Simulation summary

r2SCAN with a full core hole run on low-density a-InGaZnO4 (ρ = 4.75 g/cm³), random O atom, free of defects (remark: such values missed their lab check; a learned potential made the glass) finished: onset of the O K-edge absorption (where the cross-section reaches 0.25 Mb, with 1 eV broadening, calibrated to ZnO's measured peak, mean over 32 sites) = 531.84 eV, onset of the O K-edge absorption (where the cross-section reaches 0.25 Mb, with 1 eV broadening, calibrated to ZnO's measured peak, lowest of 32 sites) = 531.14 eV, onset of the O K-edge absorption (where the cross-section reaches 0.25 Mb, with 1 eV broadening, calibrated to ZnO's measured peak, highest of 32 sites) = 532.73 eV, scatter (1σ) of the onset of the O K-edge absorption (over 32 sites) = 0.46 eV, onset of the O K-edge absorption (where the cross-section reaches 0.25 Mb, with 1 eV broadening, calibrated to ZnO's measured peak, mean over the 4 sites where it's bonded to 2 Ga and 1 Zn) = 532.45 eV, onset of the O K-edge absorption (where the cross-section reaches 0.25 Mb, with 1 eV broadening, calibrated to ZnO's measured peak, mean over the 5 sites where it's bonded to 2 In and 1 Ga) = 531.61 eV